First-principles data

Compound & Space group & Method & Result \\
\hline
CoLi2GeS4 & Pc, No. 7 & r2SCAN and HSE06 & elastic stiffness C46 -0.8 GPa \\
CuGaTeS & Cc & r²SCAN & elastic stiffness C11 116 GPa; elastic stiffness C12 31.3 GPa; elastic stiffness C13 54.6 GPa; elastic stiffness C22 115 GPa; elastic stiffness C23 54.6 GPa; elastic stiffness C33 95.7 GPa \\